With optPBE-vdW, we obtain for PtPd4Cu4 (space group I4/mmm) an average DOS within approximately ±0.2 eV of the Fermi level of 0.763 states/eV per atom.
With r²SCAN, we obtain for Sc2N (001) (space group I41/amd) (4.7 Å slab) a specific surface energy of 1.29 J m-2.
Calculations on Hg substituting for Zn in SrPtZn (space group P-6m2) (1 in 8) with HSE06 yield an energy of substitution of 0.26 eV.
With PET-OMAD-S (machine-learned potential), we obtain for SrCaMg8Ge6 (space group I4/mmm) a speed of sound (shear waves, polycrystal) of 2.784 km s⁻¹ and a Debye temperature ΘD from the average sound velocity of 328.7 K.